First-principles data

Within OFR2, V₂NbTaN₄ in P6̄m2 is found to have an electronic DOS in a window of about ±0.4 eV centered on the Fermi energy of 0.308 states/eV per atom.